{"formula": "triclinic C₄N₅S₃", "sg": "P1̄, triclinic", "case": "uniaxial strain ε = -1% along [010]", "xc": "rVV10", "density of states within about 0.4 eV of the Fermi level [states/eV per atom]": 0.186, "energy relative to the unstrained cell [meV/atom]": 0.118, "uniaxial stress, positive in tension [GPa]": -0.217}
{"formula": "trigonal Cd₂Sn₄Se₅Te", "sg": "P3m1, trigonal", "xc": "v2-sregTM", "density of states within about 0.4 eV of the Fermi level [states/eV per atom]": 0.083}
{"formula": "monoclinic In₂GaAs₃", "sg": "C2/m, monoclinic", "case": "pressure: 4 GPa", "xc": "HSE06 hybrid DFT", "density of states within about 0.4 eV of the Fermi level [states/eV per atom]": 0.230}
{"formula": "rhombohedral C₂Si₅", "sg": "R3m, rhombohedral", "xc": "r2SCAN meta-GGA", "density of states within about 0.4 eV of the Fermi level [states/eV per atom]": 0.246}
{"formula": "monoclinic HfZr₂PdNi₃Sb₄", "sg": "Pm, monoclinic", "xc": "DFT (PBEsol)", "density of states within about 0.4 eV of the Fermi level [states/eV per atom]": 0.492}
{"formula": "mu-Nb₆Co₇", "xc": "PBEsol+SOC", "density of states within about 0.4 eV of the Fermi level [states/eV per atom]": 1.391, "largest spin moment on one atom [μB]": 0.987, "largest orbital moment on one atom, in size [μB]": 0.100}
{"formula": "C10H4Bi2S2", "sg": "P21/c", "case": "+2% biaxial strain in the (001) plane, other dimensions held", "xc": "r2SCAN+D3(BJ)+SOC", "density of states within about 0.4 eV of the Fermi level [states/eV per atom]": 0.098}
{"formula": "monoclinic VSeS", "sg": "Pm, monoclinic", "case": "fixed TaSeS cell", "xc": "r2SCAN+D3(BJ)", "density of states within about 0.4 eV of the Fermi level [states/eV per atom]": 0.390, "spin polarisation near the Fermi level [%]": 69.89, "largest spin moment on one atom [μB]": 1.246}
{"formula": "Zr27O49", "sg": "P3m1", "case": "+0.8% biaxial strain in the (11-20) plane", "xc": "DFT (PBEsol)", "remark": "doubtful: this method may have relaxed the cell to another structure than the given one", "density of states within about 0.4 eV of the Fermi level [states/eV per atom]": 0.177}
{"formula": "trigonal Nb₁₀Pb₇", "sg": "P3̄1m, trigonal", "case": "(0001)-plane biaxial strain: -1.6%", "xc": "HISS", "density of states within about 0.4 eV of the Fermi level [states/eV per atom]": 0.448, "energy relative to the unstrained cell [meV/atom]": 8.098, "mean in-plane stress, positive in tension [GPa]": -3.967}
{"formula": "tetragonal MgFeCu₂N", "sg": "P4/mmm, tetragonal", "xc": "PBEsol+SOC", "density of states within about 0.4 eV of the Fermi level [states/eV per atom]": 0.554, "largest spin moment on one atom [μB]": 1.715, "largest orbital moment on one atom, in size [μB]": 0.071}
{"formula": "orthorhombic W₂VSnS₈", "sg": "Imm2, orthorhombic", "case": "(010)-plane biaxial strain: -1.5%", "xc": "BEEF-vdW", "density of states within about 0.4 eV of the Fermi level [states/eV per atom]": 0.243, "spin polarisation near the Fermi level [%]": 31.86, "largest spin moment on one atom [μB]": 1.157}
{"formula": "orthorhombic Ir₃Fe₃Ni", "sg": "Cmcm, orthorhombic", "xc": "r2SCAN meta-GGA", "remark": "doubtful", "density of states within about 0.4 eV of the Fermi level [states/eV per atom]": 0.845, "largest spin moment on one atom [μB]": 2.989}
{"formula": "ZrPt5Co2", "sg": "I4/mmm", "case": "spins alternating (100) planes", "xc": "DFT (PBEsol)", "density of states within about 0.4 eV of the Fermi level [states/eV per atom]": 1.150, "largest spin moment on one atom [μB]": 1.634, "energy relative to the ferromagnetic start [meV per Co atom]": 180.2}
{"formula": "monoclinic HfZr₂VTe₈", "sg": "P2/m, monoclinic", "xc": "r2SCAN+D3(BJ)", "density of states within about 0.4 eV of the Fermi level [states/eV per atom]": 0.361, "spin polarisation near the Fermi level [%]": 39.67, "shear modulus (Hill average) [GPa]": 16.14, "Young's modulus (Hill average) [GPa]": 40.79, "largest spin moment on one atom [μB]": 1.883, "Poisson's ratio (Hill average)": 0.263}
{"formula": "Sn8Ge7Si", "sg": "P3m1", "xc": "TM", "density of states within about 0.4 eV of the Fermi level [states/eV per atom]": 0.145}
{"formula": "monoclinic Ca₂PtRhSi₂", "sg": "P2₁/m, monoclinic", "case": "(001)-plane biaxial strain: -0.75%", "xc": "DFT (PBEsol)", "density of states within about 0.4 eV of the Fermi level [states/eV per atom]": 0.524, "energy relative to the unstrained cell [meV/atom]": 0.987, "mean in-plane stress, positive in tension [GPa]": -0.974}
{"formula": "orthorhombic BaFeCoP₂", "sg": "F222, orthorhombic", "xc": "DFT (PBEsol)", "density of states within about 0.4 eV of the Fermi level [states/eV per atom]": 0.553, "energy relative to the I-4m2 order [meV/atom]": 0.550}
{"formula": "HfTa2C", "sg": "Amm2", "xc": "DFT (PBEsol)", "density of states within about 0.4 eV of the Fermi level [states/eV per atom]": 0.447, "energy relative to the Cmmm order with 67% unlike pairs [meV/atom]": 138.0}
{"formula": "orthorhombic LaTiO3", "sg": "Pnma", "case": "-1.6% uniaxial strain along [001]", "xc": "DFT (PBEsol)", "density of states within about 0.4 eV of the Fermi level [states/eV per atom]": 0.449, "energy relative to the unstrained cell [meV/atom]": 1.616, "uniaxial stress, positive in tension [GPa]": -2.630}
{"formula": "tetragonal Fe₅BGe₂", "sg": "I4/mcm, tetragonal", "case": "biaxially strained by +3% in the (100) plane, cell otherwise fixed", "xc": "DFT (PBEsol)", "density of states within about 0.4 eV of the Fermi level [states/eV per atom]": 0.876, "spin polarisation near the Fermi level [%]": -60.22, "largest spin moment on one atom [μB]": 2.071, "mean in-plane stress, positive in tension [GPa]": 10.26}
{"formula": "tetragonal Y₂Hf₃ZrRh₆", "sg": "I4mm, tetragonal", "xc": "DFT (PBEsol)", "density of states within about 0.4 eV of the Fermi level [states/eV per atom]": 0.784}
{"formula": "hexagonal CaGaSn", "sg": "P6₃/mmc, hexagonal", "case": "pressure: 3 GPa", "xc": "r2SCAN meta-GGA", "density of states within about 0.4 eV of the Fermi level [states/eV per atom]": 0.140}
{"formula": "Ru2NiRhAl2", "sg": "P4mm", "case": "at 5 GPa", "xc": "DFT-LDA", "density of states within about 0.4 eV of the Fermi level [states/eV per atom]": 0.873}
{"formula": "tetragonal Pd₉AgBi₂", "sg": "P4/mmm, tetragonal", "case": "pressure: 8 GPa", "xc": "r2SCAN+SOC", "density of states within about 0.4 eV of the Fermi level [states/eV per atom]": 0.582}
{"formula": "orthorhombic Ir₆GaAl₅", "sg": "Cmmm, orthorhombic", "xc": "r2SCAN meta-GGA", "density of states within about 0.4 eV of the Fermi level [states/eV per atom]": 0.330}
{"formula": "HfZrTi6Mn4", "sg": "I4/mmm", "case": "at 10 GPa", "xc": "r2SCAN+rVV10+SOC", "remark": "doubtful: the average over energy may be far from the value at the Fermi level itself, and can even change the other way", "density of states within about 0.4 eV of the Fermi level [states/eV per atom]": 1.056}
{"formula": "monoclinic Ta₂Mo₉", "sg": "C2/m, monoclinic", "case": "under +0.75% shear between [001] and [010]", "xc": "r2SCAN meta-GGA", "density of states within about 0.4 eV of the Fermi level [states/eV per atom]": 0.480, "energy relative to the unstrained cell [meV/atom]": 0.299, "shear stress [GPa]": 0.794}
{"formula": "tetragonal Pb₂CdSnS₄", "sg": "P4/mmm, tetragonal", "xc": "WC", "density of states within about 0.4 eV of the Fermi level [states/eV per atom]": 0.050}
{"formula": "orthorhombic V₂Pd", "sg": "Cmmm, orthorhombic", "xc": "r2SCAN meta-GGA", "density of states within about 0.4 eV of the Fermi level [states/eV per atom]": 1.179, "energy relative to the Fmmm order [meV/atom]": 100.7}
{"formula": "hexagonal Ti₆RuTeSe", "sg": "P6̄2c, hexagonal", "xc": "MS-B86bl", "density of states within about 0.4 eV of the Fermi level [states/eV per atom]": 0.884}
{"formula": "tetragonal Ba₄CuAgAu₂O₈", "sg": "I4/mmm, tetragonal", "case": "pressure: 2.5 GPa", "xc": "DFT (PBEsol)", "remark": "doubtful: the average over energy may be far from the value at the Fermi level itself, and can even change the other way", "density of states within about 0.4 eV of the Fermi level [states/eV per atom]": 0.631}